Q: What does PBEsol on HSE06 geometries give for a Zn–Zn defect pair ($\mathrm{Zn_{In}}$–$\mathrm{Zn_{In}}$) in bixbyite indium oxide (space group Ia$\bar{3}$) (charge -1, spin 1/2, on the In site with 6 O at a mean 2.18 Å and the In site with 6 O at a mean 2.19 Å, about C1 symmetry, nucleus: In with 6 O at 2.13 to 2.25 Å, 2.25 Å from the atom with the most spin) (remark: this charge is never the stable one; the isotropic part lacks core polarization)?
A: The isotropic part of the ¹¹⁵In hyperfine interaction is -79.6 MHz and the ¹¹⁵In dipolar hyperfine coupling T (A∥ = A$_{iso}$ + 2T) is 0.50 MHz.

Q: What does PBEsol give for interstitial B at the 60° dislocation with Burgers vector b = 1/2⟨110⟩ in platinum (space group Fm$\bar{3}$m) (b = 1/2⟨110⟩, line direction ⟨110⟩, slip plane (111), defect spacing of 8.3 Å along the line) (remark: the same calculation in r2SCAN missed its lab check in other metals)?
A: The dislocation binding energy E$_b$ (E$_b$ > 0 means attraction) is 0.85 eV.

Q: What does transition-state theory with Eckart tunneling on ωB97M-V//ωB97X-D3(BJ) give for the gas-phase ligand exchange MoO2I2 + SiCl4 → MoO2ClI + SiCl3I (remark: not checked against measurements)?
A: The log₁₀ of the rate coefficient in cm³ molecule⁻¹ s⁻¹ at 100 °C in the high-pressure limit is -33.7, the log₁₀ of the rate coefficient in cm³ molecule⁻¹ s⁻¹ at 200 °C in the high-pressure limit is -29.7, the log₁₀ of the rate coefficient in cm³ molecule⁻¹ s⁻¹ at 300 °C in the high-pressure limit is -27.2 and the log₁₀ of the rate coefficient in cm³ molecule⁻¹ s⁻¹ at 400 °C in the high-pressure limit is -25.3.

Q: What does harmonic transition-state theory on rev-vdW-DF2 give for the reaction Si3H8* → SiH3SiH2SiH2* + H* on Si-terminated NiSi2(111) precovered with 7.8 CO per nm² (1.15 nm² cell) (remark: this method missed its lab check on clean surfaces' barriers; the surface itself rearranges; the layer rearranges into a lower form than its reference; an adsorbed state may be short-lived; the layer has a lower arrangement that the search missed; counts from the reactant's rearranged layer; the top may be too high, as its layer is in a higher form than the reactant's; the layer is metastable)?
A: The log10 k$_{fwd}$ (s⁻¹) at 200 °C is 4.2, the log10 k$_{fwd}$ (s⁻¹) at 300 °C is 5.4 and the log10 k$_{fwd}$ (s⁻¹) at 400 °C is 6.3.

Task: estimate the HSE06 result for Pt incorporated on the Zr sublattice ($\mathrm{Pt_{Zr}}$) in m-zirconia (net magnetization 1 μB (q = -3), 0 μB (q = -4), metastable geometry for q = -4) (remark: one charge is never the lowest (negative U); it has rearranged away from the named sites).
Answer: mass-weighted displacement ΔQ between charge states -3 and -4 5.73 amu^½ Å and maximum ionic displacement between the -3 and -4 charge states 0.35 angstrom

Q: What does r²SCAN+rVV10 give for the band of the antisymmetric deformation of CH3 bonded to N (the higher in wavenumber of 2 such; 2 modes per cell) at the reacting site before the step NMe2* → NMe* + CH3* (earlier: NMe2 is adsorbed alone) on clean Mo(110) surface (A$_{cell}$ = 1.1 nm²) (remark: such values missed their lab check in r2SCAN+rVV10)?
A: The harmonic wavenumber of the lowest mode in the band is 1466 cm⁻¹ and the harmonic frequency ω of the band's highest-frequency mode is 1477 cm⁻¹.

Task: estimate the rev-vdW-DF2 result for the band of the C-H stretch of CH3 bonded to N (the highest in wavenumber of 3 such; one mode per cell) at the reacting site after the step SiMe3(NMe2) → SiMe3* + NMe2* on bare hexagonal La2O3(0001) (1.2 nm² cell) (remark: the product may have lower forms).
Answer: average length of the stretching bonds 1.109 angstrom

Task: estimate the r²SCAN+rVV10 result for HCl-covered 4H-SiC(11$\bar{2}$0) (11.2 HCl per nm², starting from the bare surface) (A = 1.07 nm² per surface cell) (remark: a rebuilt layer, which a real surface needn't reach; from a provisional projection).
Answer: baseline mean ICOHP per surviving C–Si back bond, prior to modification, surface C that goes on to bond 1 added H -8.21 eV and average C-Si back-bond ICOHP after surface modification (unbroken bonds, surface C with 1 added H) -7.36 eV

Q: What does LAK on r²SCAN geometries give for an O atom (bonded to 3 In and 1 Ga; 3.02 Å from the defect) at interstitial H (charge +1; as a hydroxyl; nearest metals In at 2.6 Å, Ga at 2.7 Å, In at 2.7 Å, In at 3.3 Å and In at 3.4 Å) in amorphous In-Ga-Zn oxide (In:Ga:Zn = 10:1:1) (remark: such values missed their lab check; a learned potential made the glass; includes a lasting rearrangement of the glass)?
A: The ¹⁷O quadrupolar coupling constant C_Q is -3.03 MHz.

Task: estimate the HISS result for interstitial O atom in the vicinity of the a-HfO$_2$/a-In$_2$O$_3$ interface (at a depth of 1.0 Å in amorphous In$_2$O$_3$ from interface 1, first shell of 1 Hf + 2 In for defect charge +2 and 2 Hf + 2 In for -2) (remark: one site in one model; a metastable level in HSE06; the defect moves or rebonds away from this site; not converged with the cell's size; its depth differs with its charge; the same calculation in HSE06 missed its lab check).
Answer: thermodynamic charge-state transition energy (-1/-2) measured from the valence band top of amorphous In$_2$O$_3$ 1.68 eV

Q: What does HSE06 give for a Be–In defect pair ($\mathrm{Be_{Ga}}$–$\mathrm{In_{Ga}}$) in beta-gallium oxide (charge +1, spin 1, on the Ga site with 4 O at a mean 1.84 Å and the Ga site with 6 O at a mean 2.00 Å, about C1 symmetry, nucleus: Ga with 4 O at 1.82 to 1.93 Å, 3.2 Å from the atom with the most spin)?
A: The site spin magnetisation (Voronoi-cell integration) is -0.007 electrons, the s contribution to the site's PAW-sphere spin magnetisation is -0.004 electrons, the site-projected net spin of p character (PAW sphere) is -0.008 electrons and the N$_d$↑ − N$_d$↓ in the atom's PAW sphere is 0.003 electrons.

Task: estimate the optB86b-vdW on r²SCAN geometries result for Rh migration by the interstitial mechanism in NbSi2 (space group P6222) (remark: not checked against measurements).
Answer: activation energy for migration in the [100] direction 1.70 eV, migration barrier in all three dimensions 2.10 eV and transition-state solution energy of Rh, highest saddle, vs. elemental bulk Rh 3.59 eV

Task: estimate the ωB97M-V/SMD//B3LYP-D4 result for the aqueous oxidation of the Ge-Si bond of Ge(OH)-Si at a corner of a ten-atom cage cut from silicon and capped with H, as on a (111) face, with Si elsewhere (a cluster model of SiGe) by H2O2 (explicit solvation by 3 extra waters, 1 molar etchant, oxidation in more than one elementary step) (remark: this method missed its lab check).
Answer: electronic energy change on forming the reactant complex from the isolated reactants -36.8 kJ/mol, ΔE$_{elec}$ of TS1 (Si–O formation, 3 H transfers) vs. separated reactants 24.9 kJ/mol, electronic energy of the first intermediate relative to the separated reactants (with the bond whole) 5.1 kJ/mol, ΔE(TS2, Ge–Si cleavage) relative to separated reactants 19.4 kJ/mol, electronic energy of the second intermediate relative to the separated reactants (with the bond broken and nothing in its place) -0.2 kJ/mol and electronic energy of the third transition state relative to the separated reactants (Ge-O forms, O-O breaks and 2 H transfers) 31.7 kJ/mol

Task: estimate the HSE06 ΔSCF on r²SCAN+rVV10 geometries result for a Ti atom (bonded to 4 Cl, and to 2 F of the surface) of intact adsorbed TiCl4 on AlN(0001) surface with three F atoms per four surface Al atoms (adsorption density 1.00 nm⁻²) (remark: its lab check passed, but had no case like this; the slab has an unscreened polarization field; the slab's own field lowers the top's lines by roughly 0.55 eV against the substrate's; its calibration, in a metal, may not carry over; a bond of the surface opens; less sure, as electrons probably drifted into a level that the hole pulls down; less sure for a transition metal in a compound).
Answer: Ti 2p3/2 BE (vs. E$_{vac}$ of the adsorbate-free surface, one-point calibration to experiment) 465.09 eV

Task: estimate the HSE06 ΔSCF result for an O atom (bonded to 3 Al at 1.77 to 1.86 Å; 2.4 Å from the defect's centre; 2.9 Å into the amorphous Al2O3 from the interface) at an O vacancy (charge -2; 5.2 Å into the amorphous Al2O3 from the interface) in a stack of amorphous Al2O3 on amorphous SiO2 (remark: atoms' shifts narrowly missed their lab check; one small model of the interface).
Answer: ΔE$_B$(O 1s) relative to the same atom in the defect-free system -0.84 eV

Q: What does binary-encounter-Bethe (BEB) theory on G0W0 levels//ωB97X-D3(BJ) give for gaseous BCl(OH) (name: chloro(hydroxo)boron) (remark: not checked against measurements)?
A: The total ionization cross section at an incident electron energy of 70 eV is 7.07 Å², the total ionization cross section at an incident electron energy of 100 eV is 6.92 Å², the total ionization cross section at an incident electron energy of 200 eV is 5.53 Å², the total ionization cross section at an incident electron energy of 500 eV is 3.26 Å² and the total ionization cross section at an incident electron energy of 1000 eV is 1.98 Å².